## step AlF(ad) + H(ad) → Al(ad) + HF(ad) on the Al termination of Ni2Al3(10-11)
harmonic transition-state theory on rev-vdW-DF2 results
remark: this method missed its lab check on barriers; a lower path, on which other bonds change too, may exist
log₁₀(k_1/s⁻¹), forward step, per site with θ = 1 for each adsorbed reactant, T = 200 °C: -14.3
log₁₀(k_1/s⁻¹), forward step, per site with θ = 1 for each adsorbed reactant, T = 300 °C: -9.6
log₁₀(k_1/s⁻¹), forward step, per site with θ = 1 for each adsorbed reactant, T = 400 °C: -6.2
300 °C reverse rate constant per site at unit coverages, log10(k/s⁻¹): 7.6